Calculations on the reaction HfI3* + F* + SiI4(g) → HfI4* + SiFI3(g) at a top Hf atom (originally bonded to 6 F) on (100) HfF4 surface (1.52 nm² cell) with RPBE//r2SCAN+rVV10 (remark: not checked against measurements) yield a reaction energy of the ligand uptake step of 0.04 eV.
Calculations on the reaction Zr* + F* + CF3COOH(g) → Zr(CF3COO)* + HF(g) at a top Zr atom (originally bonded to 6 F) on ZrF4(100) in the β phase (1.54 nm² cell) with rev-vdW-DF2//r2SCAN+rVV10 (remark: not checked against measurements) yield a reaction energy of the ligand uptake step of -0.22 eV.
With ωB97M-V//r2SCAN+rVV10, we obtain for the reaction Hf(OCH3)3* + Cl* + CH3OH(g) → Hf(OCH3)4* + HCl(g) at a top Hf atom (originally bonded to 4 O and 3 Cl) on chlorinated m-HfO2(-111) with 9.2 Cl/nm² (1.31 nm² cell) (remark: not checked against measurements; a state may be metastable; includes the strain of a crowded layer; may include a rearrangement of the surface) a reaction energy of the ligand uptake step of 0.02 eV.
With HSE06-D3(BJ)//r2SCAN+rVV10, we obtain for the reaction AlCl* + F* + SiCl4(g) → AlCl2* + SiFCl3(g) at a top Al atom (originally bonded to 3 O and 3 F) on fluorinated α-Al2O3(0001), with 15.3 F per nm² (1.37 nm² cell) (remark: not checked against measurements; a state may be metastable) a reaction energy of the ligand uptake step of 0.68 eV.
With rev-vdW-DF2//r2SCAN+rVV10, we obtain for the reaction Al(hfac)* + F* + Hhfac(g) → Al(hfac)2* + HF(g) at a top Al atom (originally bonded to 5 F) on alpha-AlF3 (01-12), 5-fold coordinated site (1.92 nm² cell) (remark: not checked against measurements; a state may be metastable) a reaction energy of the ligand uptake step of 1.22 eV.
Calculations on the reaction Hf* + pyridine(g) → Hf(py)* (py = pyridine) at the added Hf atom (originally bonded to 6 F) on HfF4(100) with one added HfF4 unit (1.52 nm² cell) with HSE06-D3(BJ)//r2SCAN+rVV10 (remark: not checked against measurements) yield a reaction energy of the ligand uptake step of -1.70 eV.
Calculations on the reaction In(C2H5)2* + F* + Zn(C2H5)2(g) → In(C2H5)3* + ZnF(C2H5)(g) at a top In atom (originally bonded to 3 O and 3 F) on F-terminated bixbyite In2O3(111) (3.4 F nm⁻²) (1.78 nm² cell) with rev-vdW-DF2//r2SCAN+rVV10 (remark: not checked against measurements; a state may be metastable) yield a reaction energy of the ligand uptake step of 1.08 eV.
With rev-vdW-DF2//r2SCAN+rVV10, we obtain for the reaction Hf(OCH3)* + F* + CH3OH(g) → Hf(OCH3)2* + HF(g) at a top Hf atom (originally bonded to already come out onto the surface, 6.3 Å from its site, and has 6 F) on fluorinated monoclinic HfO2(-111) surface at a F coverage of 18.3 nm⁻² (in a rebuilt form of the surface, 1.31 nm² cell) (remark: not checked against measurements; includes a rearrangement of the surface; the surface has many rebuilt forms, and lower ones may exist; the surface is metastable, as it has a lower form) a reaction energy of the ligand uptake step of 0.20 eV.